DFT results

C (Fd-3m), H migration by the interstitial mechanism, path: the lowest for long-range travel, charge +1 by PBEsol (remark: the same calculation in r2SCAN missed its lab check) → migration volume ΔVm = ∂Em/∂P -0.7 Å^3, slope of migration energy vs. tensile biaxial strain in the (001) plane 35 meV/%, min. dE_m/dε over orientations (uniaxial stress ∥ [110], tensile ε > 0) -4 meV/%, largest (most positive) strain coefficient of the migration energy among orientations, under uniaxial tension along [110] 37 meV/%
GaN (P6_3mc), ordered alloy formed by replacing 1 out of every 6 Ga atoms with Al, wurtzite structure, neutral Ga5AlN6 cell of symmetry P31m, in shear on (10-10) along [-12-10], other stresses relaxed by RPBE (remark: not checked against measurements; earlier instabilities weren't tested) → ideal shear strength (first maximum of the true stress) 18.8 GPa, engineering shear strain γ at the ideal shear strength 28 %, ideal shear strength change (τ_alloy − τ_host)/τ_host 1.1 %
the fcc Ir(111) / 3 atomic planes of Ta-terminated rock-salt TaN(111) / fcc Ir(111) junction, listed from the bottom up, matched at 4:3:4 surface cells, strained by up to 0.7%, each crystal's close-packed rows turned from the last one's by 30° then 30°, the two leads aligned by PBEsol (remark: the same calculation in r2SCAN missed its lab check; an idealized interface) → Wad between the TaN and the upper Ir 6.30 J m⁻²
amorphous InGaZnO4 (cooled at 270 K/ps), In atom (bonded to 6 O; 3.83 Å from the defect) at an O vacancy holding one H (charge -1; as H on metal; the missing O was bonded to 2 In and 1 Ga; nearest metals Zn at 1.7 Å, In at 2.0 Å, In at 2.5 Å, Zn at 3.0 Å and Ga at 3.5 Å) by LAK on r2SCAN geometries (remark: such values missed their lab check, which had only other elements; a learned potential made the glass; it may ionize in a larger cell; metals trap two of the electrons, and in HSE06 such forms are almost never as stable as charge +1) → ¹¹⁵In nuclear quadrupole coupling constant (C_Q) 257 MHz